- TaHf2S5Te in No. 1, Se_S (site 2 of 5), 1 in every 20 substituted: r2SCAN+rVV10 (remark: doubtful: the cells may differ in a second way, such as a distortion that only some of them made, so their differences needn't come from the stated change) DOS within ~0.4 eV of EF 0.247 states/eV per atom
- hafnium zirconium niobium sulfide Hf2ZrNbS8 in No. 156, Cl_S (site 1 of 8), 1 in every 32 substituted: HSE06+D3(BJ) DOS within ~0.4 eV of EF 0.254 states/eV per atom
- cobalt zinc silicide Co4ZnSi3 in No. 146, neutral V_Si, 32 atoms/cell: DFT-r2SCAN DOS within ~0.4 eV of EF 0.421 states/eV per atom, spin polarization around the Fermi energy -27.15 %, largest on-site spin moment 1.378 μ_B
- Au-Ga compound AuGa2 in No. 139, Sn_Ga, (001)-oriented, in-plane biaxial strain of -1%, 1 of 16 sites doped: SCAN+rVV10 DOS within ~0.4 eV of EF 0.266 states/eV per atom
- Ba-Sr-Ca-Bi compound Ba2SrCaBi2 in No. 115: DFT-r2SCAN average volume per atom 41.3 Å³/atom
- ZrAgZn2 in P4/mmm, neutral Zr-on-Ag antisite, 32-atom cell, from the pure elements: DFT-PBEsol defect formation enthalpy ΔHf 0.21 eV
- TiNbVSn in F-43m, (110) surface, 9.1 Å film: DFT-r2SCAN (remark: doubtful) DOS within ~0.2 eV of EF 0.577 states/eV per atom, spin polarization around the Fermi energy -0.92 %, largest on-site spin moment 2.412 μ_B
- In5AsSb4(010) surface in No. 8, slab thickness = 4.6 Å: HISS+SOC CBM depth below vacuum 3.58 eV
- ScVO3 in R-3: DFT-HSE06 calculated bandgap energy 2.68 eV
- MoInF6 in R-3, W substituting for Mo, 1 in 4: DFT-r2SCAN (remark: doubtful: it relaxed to a cell whose proportions differ from the given one's by over 8%) substitutional energy 1.58 eV
- TiGeO4 in No. 47, Cl_O (next to 1 Ge and 2 Ti), 1 in every 24 substituted: r2SCAN+rVV10 calculated largest energy gap near the Fermi level 1.444 eV, calculated E_LUMO − E_HOMO 0.389 eV
- nickel tin antimonide Ni2SnSb in No. 187, (11-20) facet, slab thickness = 3.9 Å: DFT (LDA) (remark: doubtful: it includes the strain energy of another functional's geometry) surface energy 1.23 J m-2
- Mg-Y-Cu-Zn compound Mg3Y3CuZn2 in No. 189, (10-10) facet, slab thickness = 19.2 Å: DFT-PBEsol surface energy 1.32 J m-2
- GeS2 in Fdd2, (100) surface, 6.4 Å film: WC (remark: doubtful: it includes the strain energy of another functional's geometry) surface energy 0.40 J m-2
- Ga4N2PAs in No. 8, neutral N_P, 32-atom supercell, referenced to the pure elements: DFT-r2SCAN defect formation enthalpy ΔHf -0.04 eV
- VTeSe4 in No. 2: r2SCAN+D3(BJ) lattice constant a 6.239 Å, b 7.051 Å, c-axis lattice parameter 7.208 Å, crystallographic density Dx 5.603 g cm⁻³, average nearest-neighbor distance 2.492 Å, average spacing between neighboring layers 5.509 Å